First-principles data

rev-vdW-DF2 run on RuO3(ads) → RuO2(ads) + O(ads) on Ru(0001) at a N precoverage of 5.9 nm⁻², supercell area of 1.02 nm² (remark: this method puts whole depositions too far uphill) finished: reaction energy (each species adsorbed separately) = -0.38 eV
r2SCAN+rVV10//rev-vdW-DF2 run on dissociation of adsorbed BH into adsorbed B and H on Mo(110) with 8.9 preadsorbed Cl atoms per nm², supercell area of 1.12 nm² (remark: not checked against measurements; the surface itself rearranges; the layer rearranges into a higher form than its reference, and a lower one may exist; an adsorbed atom has sunk below the surface) finished: reaction energy (each species adsorbed separately) = 0.54 eV